DFT results

[scalar-relativistic MP2] an isolated pair of neutral Ag and Lu atoms, lowest electronic state found, head-on collision, by centre-of-mass energy (remark: not checked against measurements): turning-point distance for a collision energy of 1 eV = 1.983 Å, turning-point distance for a collision energy of 3 eV = 1.874 Å, turning-point distance for a collision energy of 10 eV = 1.674 Å, turning-point distance for a collision energy of 30 eV = 1.445 Å, turning-point distance for a collision energy of 100 eV = 1.177 Å, turning-point distance for a collision energy of 300 eV = 0.947 Å
[a mean-field microkinetic model on r2SCAN+rVV10//rev-vdW-DF2 (worse than guessing on published processes)] thermal ALD process for TaSi2 with Ta(CH3)3Cl2 as the first precursor and SiH4 as the second reactant on Si-terminated TaSi2(10-12), doses: 10 Pa for 2 s then 100 Pa for 10 s, with 5 s purges (remark: this model missed its lab check; the model has no sink for the precursor's carbon, so any that stays limits growth; saturation is unsure, as dense layers rebuild the surface; no growth of TaSi2, with solid SiC favoured; that may be false, as this functional puts deposition too far uphill): net Si deposition per ALD cycle at 200 °C = 0.00 atoms/nm², net Ta deposition per ALD cycle at 200 °C = 0.00 atoms/nm²
[PBE0-D3(BJ)] gas-phase reaction CoMe(CO)4 → Co(CO)4 + Me: BDE at 298 K = 157.7 kJ mol⁻¹, reaction entropy ΔSr (298 K, 1 bar) = 173 J/(mol K)
[HSE06 ΔSCF on r2SCAN geometries] a-InGaZnO (In:Ga:Zn = 4:2:3), Ga atom (with a share of the trapped electrons; neighbours O at 1.85, 1.90 and 1.95 Å; nearest metal In at 2.61 Å; 2.29 Å from the defect) at interstitial H (charge -1; as a hydroxyl; nearest metals Zn at 2.3 Å, Ga at 2.3 Å, Zn at 2.6 Å, Zn at 2.7 Å and In at 2.7 Å) (remark: not checked against measurements; a learned potential made the glass; metals trap two of the electrons, and in HSE06 such forms are almost never as stable as charge +1; without the cell's charged background, about 0.2 eV higher per unit of positive charge): Ga 2p XPS binding energy shift vs. the mean over Ga atoms in the defect-free film = -0.17 eV